PBEsol+DMFT gives RuAg₂Cu₃ (No. 156) (+1.2% isotropic strain within the (0001) plane) a max. long-lived d moment (PM state) of 0.465 μB, a maximum instantaneous local moment of a d shell of 1.591 μB and a quasiparticle mass enhancement factor m*/mb of 1.347. PBEsol+DMFT predicts that Hf₂ReCo₃ (No. 194) has a max. long-lived d moment (PM state) of 0.175 μB, a maximum instantaneous local moment of a d shell of 1.484 μB and a quasiparticle mass enhancement factor m*/mb of 1.277. PBEsol+DMFT predicts that TiWB₂ (No. 38) has a max. long-lived d moment (PM state) of 0.070 μB, a maximum instantaneous local moment of a d shell of 1.557 μB and a quasiparticle mass enhancement factor m*/mb of 1.044. PBEsol+DMFT predicts that 2H-NbS₂ (under uniaxial strain of -2% in the [11-20] direction) has a max. long-lived d moment (PM state) of 0.221 μB, a maximum instantaneous local moment of a d shell of 1.689 μB and a quasiparticle mass enhancement factor m*/mb of 1.163. PBEsol+DMFT predicts that BaSrMnO₄ (No. 107) has a max. long-lived d moment (PM state) of 2.942 μB and a maximum instantaneous local moment of a d shell of 3.148 μB. PBEsol+DMFT predicts that Fe₂CoPd (No. 139) (lattice fixed to that of Fe₂CoNi) has a max. long-lived d moment (PM state) of 1.738 μB, a maximum instantaneous local moment of a d shell of 2.340 μB and a quasiparticle mass enhancement factor m*/mb of 3.336. PBEsol+DMFT predicts that La₂NiAl₄Ge₂ (No. 139) has a max. long-lived d moment (PM state) of 0.008 μB, a maximum instantaneous local moment of a d shell of 0.965 μB and a quasiparticle mass enhancement factor m*/mb of 1.017. PBEsol+DMFT gives CrPt5 (Cmmm) a max. long-lived d moment (PM state) of 3.152 μB and a maximum instantaneous local moment of a d shell of 3.481 μB. PBEsol+DMFT gives Mn₃PtPdNi₇ (No. 47) (at a pressure of 3 GPa) a max. long-lived d moment (PM state) of 3.549 μB and a maximum instantaneous local moment of a d shell of 3.711 μB. PBEsol+DMFT gives ZrCrNb₂C₄ (No. 12) a max. long-lived d moment (PM state) of 1.507 μB and a maximum instantaneous local moment of a d shell of 2.340 μB. PBEsol+DMFT predicts that VPt3 (I4/mmm) (on the lattice of VAg3) has a max. long-lived d moment (PM state) of 0.900 μB, a maximum instantaneous local moment of a d shell of 2.086 μB and a quasiparticle mass enhancement factor m*/mb of 1.538. PBEsol+DMFT predicts that Mn₂O₃ (No. 167) has a max. long-lived d moment (PM state) of 3.570 μB and a maximum instantaneous local moment of a d shell of 3.753 μB. PBEsol+DMFT predicts that Ti2Zr2O (P4/mmm) has a max. long-lived d moment (PM state) of 0.297 μB, a maximum instantaneous local moment of a d shell of 1.674 μB and a quasiparticle mass enhancement factor m*/mb of 1.210. PBEsol+DMFT gives Ni₂InSn₃ (No. 224) a max. long-lived d moment (PM state) of 0.027 μB, a maximum instantaneous local moment of a d shell of 0.945 μB and a quasiparticle mass enhancement factor m*/mb of 1.117. PBEsol+DMFT gives NbWMoS₆ (No. 156) a max. long-lived d moment (PM state) of 0.196 μB, a maximum instantaneous local moment of a d shell of 1.734 μB and a quasiparticle mass enhancement factor m*/mb of 1.124. PBEsol+DMFT gives Hf₃Ru₃GeSi₂ (No. 189) a max. long-lived d moment (PM state) of 0.091 μB, a maximum instantaneous local moment of a d shell of 1.478 μB and a quasiparticle mass enhancement factor m*/mb of 1.082.